A (010) slab of CGeSi2 (Cm, #8) (thickness t = 8.6 Å) was studied in PBE, where its ⟨d_NN⟩ equals 2.005 Å, its film thickness t from the outermost nuclear positions equals 8.324 Å and its minimum interatomic distance equals 1.793 Å.
The (110) surface of SrHg (Pm-3m) (11.4 Å film) was studied in PBE, where its ⟨d_NN⟩ equals 3.391 Å, its film thickness t from the outermost nuclear positions equals 8.539 Å and its minimum interatomic distance equals 3.375 Å.
A (110) slab of AlCr3GaMn (P4mm, #99) (thickness t = 4.1 Å) was studied in PBEsol (remark: doubtful), where its ⟨d_NN⟩ equals 2.271 Å, its film thickness t from the outermost nuclear positions equals 2.832 Å and its minimum interatomic distance equals 2.085 Å.
Within PBE, a (100) slab of tetragonal HfO2 (thickness t = 5.4 Å) is found to have a ⟨d_NN⟩ of 2.084 Å, a film thickness t from the outermost nuclear positions of 3.826 Å and a minimum interatomic distance of 2.055 Å.
Within PBEsol, a (110) slab of cristobalite-like GeSe2 (I-42d, #122) (thickness t = 8.2 Å) is found to have a ⟨d_NN⟩ of 2.298 Å, a film thickness t from the outermost nuclear positions of 8.004 Å and a minimum interatomic distance of 2.165 Å.
Within PBE, a slab cut parallel to the (10-10) plane of BiMn (ca. 11 Å thick, outermost bismuth exchanged for phosphorus) is found to have a ⟨d_NN⟩ of 2.715 Å, a distance between the outermost atomic planes of 8.646 Å and a substituent–host NN distance in the slab of 2.564 Å.
Within PBE+D3(BJ), a 2D form of SSeZr (P-3m1, #164) (3-layer stack) is found to have a ⟨d_NN⟩ of 2.600 Å, a distance between the outermost atomic planes of 14.84 Å and a mean interlayer spacing ⟨d⟩ of 5.894 Å.
Within PBEsol, the (010) surface of Nb2O5 (Pmmn) (19.3 Å film) is found to have a ⟨d_NN⟩ of 1.863 Å, a film thickness t from the outermost nuclear positions of 17.42 Å and a minimum interatomic distance of 1.788 Å.
A sheet of Bi2Sb2SeS5 was studied in PBE, where its ⟨d_NN⟩ equals 2.764 Å, its distance between the outermost atomic planes equals 6.735 Å, its a equals 4.015 Å, its length of lattice vector b equals 6.955 Å and its mean S–neighbor distance (3 nearest neighbors) equals 2.766 Å.
Within PBEsol, a (11-20) slab of CGeSiSn (P3m1, #156) (thickness t = 3.7 Å) is found to have a ⟨d_NN⟩ of 1.996 Å, a film thickness t from the outermost nuclear positions of 2.921 Å and a minimum interatomic distance of 1.776 Å.
Within PBEsol, a slab cut parallel to the (110) plane of GaP (ca. 10 Å thick, outermost phosphorus exchanged for antimony) is found to have a ⟨d_NN⟩ of 2.371 Å, a distance between the outermost atomic planes of 8.885 Å and a substituent–host NN distance in the slab of 2.541 Å.
A 2D form of CFeRuTe (Pmn2_1, #31) (1L nanosheet) was studied in PBE+D3(BJ), where its ⟨d_NN⟩ equals 2.177 Å, its distance between the outermost atomic planes equals 5.818 Å, its a equals 2.951 Å and its length of lattice vector b equals 5.221 Å.
Within PBEsol, the (001) surface of Al (Fm-3m) (14.1 Å film) is found to have a ⟨d_NN⟩ of 2.829 Å, a film thickness t from the outermost nuclear positions of 12.03 Å and a minimum interatomic distance of 2.818 Å.
Within PBEsol, the (11-20) surface of InGaPAs (P3m1) (4.1 Å film) is found to have a ⟨d_NN⟩ of 2.372 Å, a film thickness t from the outermost nuclear positions of 2.542 Å and a minimum interatomic distance of 2.306 Å.
Within PBEsol, a (001) slab of C54 Si2Ti (thickness t = 10.6 Å) is found to have a ⟨d_NN⟩ of 2.513 Å, a film thickness t from the outermost nuclear positions of 8.529 Å and a minimum interatomic distance of 2.490 Å.
A (10-10) slab of AuCu2Ni6Sn3 (P-3m1, #164) (thickness t = 10.9 Å) was studied in PBEsol, where its ⟨d_NN⟩ equals 2.488 Å, its film thickness t from the outermost nuclear positions equals 9.697 Å and its minimum interatomic distance equals 2.359 Å.
A (11-20) slab of ferroelectric LiO3Ta (R3c, #161) (thickness t = 7.8 Å) was studied in PBE, where its ⟨d_NN⟩ equals 1.913 Å, its film thickness t from the outermost nuclear positions equals 7.872 Å and its minimum interatomic distance equals 1.803 Å.
Within PBEsol, a (010) slab of As6Ga5In (Cm, #8) (thickness t = 6.1 Å) is found to have a ⟨d_NN⟩ of 2.472 Å, a film thickness t from the outermost nuclear positions of 4.800 Å and a minimum interatomic distance of 2.448 Å.
The (100) surface of InGaS2 (Pmn21) (9.4 Å film) was studied in PBEsol, where its ⟨d_NN⟩ equals 2.331 Å, its film thickness t from the outermost nuclear positions equals 8.126 Å and its minimum interatomic distance equals 2.173 Å.
Within r2SCAN+D3(BJ), a 2D form of S3W (P4/ncc, #130) (2-layer stack) is found to have a ⟨d_NN⟩ of 2.192 Å, a distance between the outermost atomic planes of 11.26 Å and a mean interlayer spacing ⟨d⟩ of 5.760 Å.
Within PBEsol, a slab cut parallel to the (001) plane of ordered Sn0.5Ge0.5O2 (film thickness ca. 8 Å, Miller indices {101} in the underlying tetragonal lattice, S substitution at the outermost O positions) is found to have a ⟨d_NN⟩ of 1.995 Å, a distance between the outermost atomic planes of 7.983 Å and a substituent–host NN distance in the slab of 2.237 Å.
A (001) film of ZrO2 (about 8 Å thick, with Hf for the outermost Zr) was studied in PBEsol, where its ⟨d_NN⟩ equals 1.992 Å, its distance between the outermost atomic planes equals 6.418 Å and its substituent–host NN distance in the slab equals 1.928 Å.
Within r2SCAN, a (010) slab of O3PbS (P2_1/m, #11) (thickness t = 10.8 Å) is found to have a ⟨d_NN⟩ of 1.717 Å, a film thickness t from the outermost nuclear positions of 10.30 Å and a minimum interatomic distance of 1.489 Å.
A sheet of β-PbO (Pbcm) (2 layers) was studied in PBE+D3(BJ), where its ⟨d_NN⟩ equals 2.251 Å, its distance between the outermost atomic planes equals 8.644 Å and its mean interlayer spacing ⟨d⟩ equals 5.918 Å.